{"compound": "the reaction MoCp(CO)2(NO)* → MoCp(CO)(NO)* + CO* on Mo(110) precovered with 1.1 (Cp) per nm²", "system": "1.75 nm² cell", "method": "rev-vdW-DF2", "remark": "this method missed its lab check on clean surfaces' barriers; the barrier may be too high, as the path starts above the reactants' lowest state", "energy of the transition state relative to the gas-phase reactant [eV]": -5.48}
{"compound": "*SiF4 → *SiF3 + *F over Ru(0001)", "method": "RPBE//rev-vdW-DF2", "remark": "DFT didn't follow the whole path", "energy of the transition state relative to the gas-phase reactant [eV]": 1.15}
{"compound": "reaction Rh(cod)(Cp)* → Rh(cyclo[CCHCHCHCH])(cod)* + H* on Rh(111) precovered with 3.8 NH per nm²", "system": "1.57 nm² cell, cod: 1,5-cyclooctadiene", "method": "optB88-vdW//rev-vdW-DF2", "remark": "the same calculation in rev-vdW-DF2 missed its lab check on clean surfaces' barriers; any barrier to entering the layer is left out", "energy of the transition state relative to the gas-phase reactant [eV]": -0.85}
{"compound": "the reaction SiH4* → SiH3* + H* on Si-terminated C54-TiSi2(111) precovered with 7.3 Cl per nm²", "system": "1.36 nm² cell", "method": "rev-vdW-DF2", "remark": "this method missed its lab check on clean surfaces' barriers; the layer has a lower arrangement that the search missed; the surface itself rearranges; counts from the reactant's rearranged layer; the top may be too high, as its layer is in a higher form than the reactant's; may include a further rebuilding of the surface; any barrier to entering the layer is left out", "energy of the transition state relative to the gas-phase reactant [eV]": 0.29}